Simulation summary

Task: estimate the PBE0-D3(BJ)//ωB97X-D3(BJ) result for the gas-phase ion-pair formation e⁻ + MoF5(hmds) → MoF4(hmds)⁺ + F⁻ + e⁻ (hmds: bis(trimethylsilyl)amido) (remark: not checked against measurements).
Answer: Eth (thermochemical, 0 K) 7.46 eV

Q: What does HSE06 ΔSCF on r2SCAN+rVV10 geometries give for a Ta atom (in C6H19N3OTa; bonded to 3 N and O, and to 2 O of the surface) of the adsorbed product of the step O-Ta(NMe2)4* + H2O → O-Ta(NMe2)3(OH)* + HNMe2 (earlier: Ta(NMe2)5 binds at O-H and loses NMe2 as HNMe2) on (0001) face of hexagonal-phase La2O3 after hydroxylation, with OH at an areal density of 10.0 nm⁻² (adsorbed at a surface density of 0.83 × 10¹⁴ per cm²) (remark: its lab check passed, but had no case like this; one of several forms of this termination; the surface is metastable, as it has a lower form; its calibration, in a metal, may not carry over; the product may have lower forms; a little less sure, as it converged slowly; less sure for a transition metal in a compound)?
A: The Ta 4f7/2 BE (vs. E_vac of the adsorbate-free surface, one-point calibration to experiment) is 28.51 eV.

Q: What does harmonic transition-state theory on RPBE//rev-vdW-DF2 give for the reaction RhF6* → RhF5* + F* on Si-terminated MnP-type RhSi(011) (axes b < a < c) precovered with 12.6 Si per nm² (simulation cell of 1.58 nm² in the surface plane) (remark: the surface itself rearranges; the layer rearranges into a higher form than its reference, and a lower one may exist; the search may have missed a lower arrangement of the layer; no saddle was found on the path; may be too fast, as any rise to the separated fragments isn't counted; further bonds break past the saddle)?
A: The log10 of the reaction probability per gas-surface collision at 300 °C is 0.0.

Task: estimate the r2SCAN meta-GGA result for substitutional niobium (Nb_C) in cubic diamond (C) (total magnetic moment 1 μB for q = 0 and 2 μB for q = -1) (remark: such energies were too low in their lab check).
Answer: vertical emission energy for radiative capture of an electron by the defect in charge state 0 1.22 eV, vertical photoionization energy for electron emission from charge state -1 1.32 eV, vertical PL energy, valence band hole captured by the defect at q = -1 3.04 eV and E_opt (vertical), hole photoionization to the valence band from charge 0 3.13 eV

Task: estimate the r2SCAN+rVV10 result for a shorted capacitor of tetragonal (P4mm) PbZr0.5Ti0.5O3 (001) between O-ended RuO2(101) electrodes (11 cation planes thick, ending in (Zr,Ti)O2, ordered alloy, rutile RuO2 strained to fit the film, abrupt single-domain model, at the interface that the polarization points toward) (remark: not checked against measurements; the electrode is strained by up to 5.5%; an electrode reconstructed; the film reconstructed here).
Answer: interfacial Ti–O contact density (Ti in the film, O in the electrode) 3.1 per nm², min. contact length (film Ti to electrode O) 1.81 angstrom, mean contact distance between the film's titanium and the electrode's oxygen atoms 1.84 angstrom, interfacial Zr–O contact density (Zr in the film, O in the electrode) 5.2 per nm², min. contact length (film Zr to electrode O) 1.96 angstrom and mean contact distance between the film's zirconium and the electrode's oxygen atoms 2.14 angstrom

Task: estimate the r2SCAN on HSE06 geometries result for an yttrium-for-aluminum substitution neighboring an yttrium-for-aluminum substitution (Y_Al–Y_Al) in wurtzite AlN in P63mc (charge -1, spin 1/2, about Cs symmetry, nucleus: Al with 4 N at 1.86 to 1.94 Å, 3.08 Å from the atom with the most spin) (remark: the sign means little, as η is near 1).
Answer: aluminum-27 nuclear quadrupole coupling eQV_zz/h -3.94 MHz

Task: estimate the HSE06 hybrid DFT result for an antimony-for-tin substitution neighboring a tin vacancy (Sb_Sn–V_Sn) in tetragonal rutile SnO2 (charge -2, spin 1/2, about C1 symmetry, nucleus: Sn with 6 O at 1.94 to 2.10 Å, 4.73 Å from the atom with the most spin) (remark: not fully relaxed; the isotropic part lacks core polarization).
Answer: smallest-magnitude principal value of the ¹¹⁹Sn hyperfine tensor 10.1 MHz, ¹¹⁹Sn hyperfine A-tensor eigenvalue with the second-largest absolute value 13.4 MHz and largest-magnitude principal value of the ¹¹⁹Sn hyperfine tensor 13.5 MHz

Task: estimate the rev-vdW-DF2 result for an ordered monolayer of the phosphonic acid C4H11O3P (R-PO(OH)2 → RPO3H* + ½ H2, R = butyl) on clean aluminum (111) surface (3.63 × 10¹⁴ molecules/cm², 1 per cell) (remark: not checked against measurements).
Answer: bare-substrate work function 4.25 eV

Task: estimate the r2SCAN ΔSCF on r2SCAN+rVV10 geometries result for an F atom (in C4F5; bonded to C, and to Ti of the surface) of reacted hexafluorobutadiene (split into C4F5 (on Ti) and F (on Ti)) on bare (100) face of TiN (adsorbed at a surface density of 0.86 × 10¹⁴ per cm²) (remark: not checked against measurements; other products may be lower).
Answer: ΔEB(F 1s) + Φ(adsorbate-free surface), relative to gaseous C4F6 F bonded to C at 1.35 Å -3.43 eV, initial-state part of the F 1s shift (relative to F bonded to C in gaseous C4F6, F-C 1.35 Å, after adding the adsorbate-free surface's work function) -0.99 eV and final-state (screening) part of the F 1s shift (relative to F bonded to C in gaseous C4F6, F-C 1.35 Å, after adding the adsorbate-free surface's work function) -2.44 eV

Task: estimate the r2SCAN-D4/SMD//B3LYP-D4 result for SiGe etching by aqueous HF2⁻ plus NH4⁺ (cluster SiH2(OH)-GeH3, Si-Ge bond broken) (microsolvated by 3 additional H2O, c(preassociated etchant) = 1 mol/L, associative path) (remark: this method missed its lab check).
Answer: G(reactant complex) − G(separated reactants) at 25 °C 17.2 kJ/mol, Gibbs activation energy ΔG‡ of TS1 measured from the separate reactants (2 H transfers with formation of the Si-F bond, 25 °C) 51.5 kJ/mol, relative Gibbs energy of intermediate 1 (adduct, 25 °C, separated reactants = 0) 34.6 kJ/mol, ΔG‡(TS2) with respect to the separated reactants for Si–Ge bond scission at 25 °C 49.5 kJ/mol, Gibbs free energy of the second intermediate (bond cleaved, new group on the central atom) relative to the separated reactants at 25 °C 33.6 kJ/mol and Gibbs free energy of TS3 (3 H transfers) relative to the separated reactants at 25 °C 27.4 kJ/mol

Q: What does r2SCAN meta-GGA give for hydrogen in an interstitial position (H_i) in C-type Sc2O3 (total magnetic moment 1 μB for q = 0 and 0 μB for q = -1) (remark: one charge is never the lowest (negative U); from an extrapolated curve; such barriers missed their lab check, and real ones can be far lower)?
A: The ΔEb for hole capture, q = -1 (classical, from potential energy curves along the configuration coordinate) is 0.03 eV.

Task: estimate the PBEsol on r2SCAN+rVV10 geometries result for the short-circuited TiN(111)/Pca2_1-ZrO2(001)/TiN(111) heterostructure with each electrode terminated by its Ti plane (8 cation planes thick, rock-salt TiN strained to fit the film, abrupt single-domain model, polarization counted from cubic fluorite, with 1/2 H added for each outermost cation at its top interface) (remark: not checked against measurements; a band edge is near the Fermi level in r2SCAN+rVV10, so carriers may spill into the film; electrons in the film probably pin an interface's barrier; such voltages were far off in lab checks, mostly with the wrong sign).
Answer: built-in potential Vbi (n-type Schottky barrier at the top electrode minus that at the bottom, at D = 0) 0.05 V